Computed values

formula	space group	theory	remark	result
Ta₂W₄Nb	R3̄m, #166	PBEsol	-	elastic constant C44 115.9 GPa; Poisson's ratio (Hill average) 0.329; longitudinal speed of sound in a polycrystal 4.843 km/s; transverse speed of sound in a polycrystal 2.443 km/s; elastic Debye temperature 321.2 K
InAuSb₂	P3m1, #156	PBEsol	-	elastic constant C44 8.42 GPa
HfIr₂Si₂	I4/mmm, #139	PET-OMat-S (machine-learned potential)	-	elastic constant C44 64.56 GPa; Poisson's ratio (Hill average) 0.325; longitudinal speed of sound in a polycrystal 4.905 km/s; transverse speed of sound in a polycrystal 2.495 km/s; elastic Debye temperature 332.9 K
ScCdAg₂	P4mm, #99	SevenNet-0 (machine-learned potential)	doubtful: it relaxed to a cell whose proportions differ from the given one's by over 8%	elastic constant C44 27.82 GPa; Poisson's ratio (Hill average) 0.407